Simulation summary

3-layer stack of GaSe in AbbA CaaC AbbA stacking, bottom-up stacking notation, uppercase anions by DFT-LDA (remark: not checked against measurements) -> out-of-plane distance between the interfacial atomic planes of layers 1 and 2 from the bottom 3.097 Å, out-of-plane distance between the interfacial atomic planes of layers 2 and 3 from the bottom 3.097 Å
a-SiO<sub>2</sub> slab with 4.1 surface OH per nm², reaction O-H* + Ru(EtCp)(dmpd) → O-Ru(EtCp)* + Hdmpd (Ru(EtCp)(dmpd) = (2,4-dimethylpentadienyl)(ethylcyclopentadienyl)ruthenium) at a full inhibitor layer of acetic acid (bound by AcOH + OH* → C2H3O2* + H2O; 3.4 per nm²), less one molecule per cell,, lateral cell area: 1.45 nm² by r2SCAN+rVV10 (remark: one patch of a glass that a learned potential made; the slab has a lower form) -> reacting H-C distance at the transition state 1.57 Å, reacting Ru-O distance at the transition state 2.25 Å, reacting O-H distance at the transition state 1.09 Å, TS Ru–C distance (reacting, shortest of 5) 2.17 Å, reacting Ru-C distance at the transition state, longest of 5 3.51 Å
theta-Al<sub>2</sub>O<sub>3</sub> (space group #12), point defect V<sub>Al</sub>, charge -1, spin 1, on the Al site with 4 O at a mean 1.77 Å, about C2h symmetry, nucleus: Al with 4 O at 1.75 to 1.80 Å, 4.33 Å from the atom with the most spin, mean of 4 alike by DD-PBE0 on HSE06 geometries (remark: the isotropic part lacks core polarization) -> isotropic hyperfine parameter a for ²⁷Al 0.30 MHz, axial part b of the aluminum-27 hyperfine interaction (A∥ = A<sub>iso</sub> + 2b) 0.14 MHz
the reaction SiH2OC(CH3)(CHC(CH3)(O))* → acac* + SiH2* on Ir(111), acac: acetylacetonate by RPBE//rev-vdW-DF2 (remark: a pose with a barely broken bond is lower; only an estimate, as no saddle converged; further bonds break past the saddle; the top lies below the separated reactants or products) -> E<sub>a</sub> from the adsorbed reactant -0.07 eV
the gas-phase dissociative electron attachment e⁻ + SeCl(NH2) → Se(NH2) + Cl⁻ by B2GP-PLYP-D3(BJ)//ωB97X-D3(BJ) (remark: not checked against measurements) -> 0 K thermochemical threshold energy -1.03 eV
a Si dangling bond (backed by three N) near the interface of Si3N4 on the polar faces of GaN, 1.0 Å into the amorphous Si3N4 from interface 2, the N face, (000-1), of GaN against Si3N4, total charge 0, reaction: Si• + H2 → Si-H + H by r2SCAN meta-GGA (remark: one path at one site in one model; the products have a lower arrangement; not checked against measurements) -> E<sub>FS</sub> relative to neutral DB + H<sub>2</sub>(g) 0.55 eV
HfCp(NMe2)3 adsorbed on fluorinated monoclinic ZrO2(-111), with 18.0 F per nm², coverage 0.75 × 10¹⁴ cm⁻², molecular state by RPBE-D3//r2SCAN+rVV10 (remark: not checked against measurements; the surface is metastable, as it has a lower form; a bond of the surface opens) -> adsorption energy (negative if bound) -1.83 eV
interstitial H near the interface of Si3N4 on the polar faces of Al0.25Ga0.75N, 1.4 Å into the amorphous Si3N4 from interface 1, the metal face, (0001), of Al0.25Ga0.75N against Si3N4, bonded to 1 N at charge +1, bonded to 1 Si at charge -1 by HSE06 hybrid DFT (remark: one site in one model; the H stays a proton, with its electrons on the stack's own atoms; this method missed its lab check) -> isotropic 69Ga hyperfine parameter at the most spin-polarized atom in charge state 0 3302.9 MHz
O vacancy near the SiO<sub>2</sub>/Si(001) interface (model 2), within a-SiO<sub>2</sub>, 5.2 Å beyond interface 1, first shell of 2 Si by HSE06 hybrid DFT (remark: one site in one model) -> total spin magnetisation in charge state +2 0.00 μB, nearest Si–Si spacing across the vacancy for q = +2 5.67 Å
amorphous Si<sub>3</sub>N<sub>4</sub> film surface with NH<sub>2</sub> and NH site densities of 4.3 and 4.3 nm⁻², respectively, MoCl5 adsorbed on a full inhibitor layer of methanesulfonic acid (bound by MeSO3H + NH2* → CH3SO3* + NH3; 3.4 per nm²), supercell area 1.16 nm², p<sub>gas</sub> = 10 Pa by transition-state theory on HSE06-D3(BJ)//r2SCAN+rVV10 (remark: not checked against measurements; one patch of a glass that a learned potential made; the slab has a lower form; with estimated vibrations) -> lg θ<sub>eq</sub> for molecular adsorption at 400 °C, with no reactions considered -8.7
Mo(CH<sub>2</sub>CHCHCH<sub>2</sub>)<sub>2</sub> adsorbed on the Mo(110) surface by optB88-vdW//rev-vdW-DF2 (remark: the same calculation in rev-vdW-DF2 missed its lab check) -> E<sub>f</sub> [reference phases: Mo(s), CH<sub>4</sub>(g), H<sub>2</sub>(g)] 5.12 eV
SiCl4 adsorbed on GaN(10-10), with one NH2 on each top Ga and one H on each top N, coverage 1.01 per nm², intact by r2SCAN+rVV10 (remark: at best metastable, as a reacted form is lower in r2SCAN+rVV10) -> shortest bond from adsorbate Si to surface N 1.95 Å, d<sub>min</sub>(H···Cl) for N-H···Cl hydrogen bonds donated by the surface 2.46 Å, largest Si-Cl bond length change upon adsorption 0.248 Å
polar orthorhombic (Pca21) HfO<sub>2</sub> with Ga on 12.5% of the cation sites and Ta on 12.5% of the cation sites, mechanically free, single SQS configuration Hf<sub>24</sub>Ga<sub>4</sub>Ta<sub>4</sub>O<sub>64</sub>, uniform polarization flip, spacer layers turn polar and polar layers turn into spacers by r2SCAN meta-GGA (remark: the same calculation in r2SCAN+rVV10 missed its lab check; real films switch at far lower fields) -> theoretical intrinsic coercivity from the steepest slope of the polarization-reversal path, forward 14.0 MV/cm, intrinsic E<sub>c</sub> from the steepest slope of the path (backward) 9.4 MV/cm
H-passivated Si(001)-2×1, except at the reaction site, with a single Ga atom in the closest non-bonded top-layer site of the same type, reaction SiHCl3(g) → SiHCl2* + Cl* (dissociative adsorption) at the two atoms of one dimer (bare Si and bare Si), bare Ga (no H), cell area 2.36 nm² by transition-state theory on HSE06-D3(BJ)//r2SCAN+rVV10 (remark: r2SCAN+rVV10 missed its lab check on barriers) -> log10 k<sub>ads</sub>→TS (k in s⁻¹) at 800 °C 10.9, log10 k<sub>ads</sub>→TS (k in s⁻¹) at 1000 °C 11.1
Ruddlesden-Popper Sr<sub>2</sub>TiO<sub>4</sub> supercell (4 f.u.) in which Pb replaces 1 of the Sr atoms, stress-free, space group Cm, the ideal Ruddlesden-Popper cell's axes a ≤ b, single domain at 0 K and fixed strain by DFT-LDA (remark: the same calculation in r2SCAN+rVV10 missed its lab check; the cell is polar, so this may be a frozen ferroelectric's response) -> relative permittivity ε<sub>r</sub> in the a direction from the D–E chord between ±1 MV/cm 76.8, induced dipole moment per unit volume along a at 1 MV/cm 6.71 μC/cm², energy stored per unit volume at 1 MV/cm in the a direction 3.30 J/cm³
one Mo atom on free-standing pristine monolayer h-BN, at 2% biaxial tension by r2SCAN+rVV10 (remark: not checked against measurements; assumes that the spin changes freely) -> penetration barrier through the sheet from the landing site 5.54 eV